First-principles data

r²SCAN on HSE06 geometries gives the point defect S_Si in 4H-silicon carbide [P63mc] (4H polytype, charge -1, spin 1/2, on the quasi-cubic site of Si, about Cs symmetry, nucleus: C with 4 Si at 1.88 to 1.90 Å, 5.39 Å from the atom with the most spin, mean of 2 alike) a spin-up minus spin-down electron count in the atom's Voronoi cell of 0.008 electrons.